{"formula": "dhcp copper", "xc": "DFT (PBE)", "remark": "without LO-TO splitting", "highest Γ-point phonon frequency [cm⁻¹]": 237}
{"formula": "rhodium diselenide (RhSe2)", "sg": "P6_3/mmc", "expt.": "RhSe2 (phase not stated): optical gap = 0.6 eV (300 K, direct)", "xc": "PBE+D3(BJ)", "calculated band gap [eV]": 0.00}